{"formula": "amorphous Ga-Zn oxide (Ga:Zn = 1:1)", "case": "nearest metal to an H on metal at an O vacancy holding one H (charge +1)", "xc": "r2SCAN ΔSCF", "remark": "not checked against measurements; a learned potential made the glass", "1-standard-deviation spread of the Ga 2p XPS chemical shift over the 14 sites at which that atom is gallium [eV]": 0.24}
{"formula": "Si3N4 on Si(001)", "case": "Si atom (bonded to 4 Si at 2.30 to 2.48 Å; 3.5 Å from the defect's centre; 2.6 Å into the Si from the interface) at an N dangling bond (backed by two Si) with added H (charge +2; 0.1 Å into the amorphous Si3N4 from the interface) in a stack", "xc": "HSE06 ΔSCF", "remark": "atoms' shifts narrowly missed their lab check; one small model of the interface; includes a wider rearrangement of the stack; the frozen core made Si's shifts 12% too large in test molecules", "change in the same atom's Si 2p binding energy on introducing the defect [eV]": 0.86}
{"formula": "otherwise clean Si(001)-2×1, strained by +1.5% in its plane", "case": "reaction SiH2Cl* → SiH2* + Cl* (decomposition of an adsorbed fragment; the group's Cl moves to a surface Si atom that is three or more bonds from its site, and its Si atom bonds to a surface Si atom that is two bonds from its site) at the two atoms of one dimer (Si-SiH2Cl and Si-Cl), 2.44 nm² cell", "xc": "RPBE//r2SCAN+rVV10", "remark": "r2SCAN+rVV10 missed its lab check on barriers; a state with two lone dangling bonds may have a lower, spin-polarized form; the reference surface relaxed to a lower form", "activation energy [eV]": 0.78, "backward reaction barrier [eV]": 1.08}
{"formula": "hydroxylated wurtzite ZnO(0001) surface with 5.6 OH per nm² in bridge sites", "case": "O atom (in HO2; bonded to O, and to Zn of the surface; accepting an H bond from O) of reacted H2O2 (split into HO2 (on Zn) and H (on O)), adsorbate coverage of 0.92 per nm²", "xc": "r2SCAN+rVV10", "remark": "the slab has an unscreened polarization field; other products may be lower", "O–O bond length [Å]": 1.48, "O(adsorbate)-Zn(surface) bond distance [Å]": 1.99, "H···A hydrogen-bond length (accepted from O) [Å]": 1.53, "height h above the top non-H atom of the adsorbate-free slab [Å]": 0.6}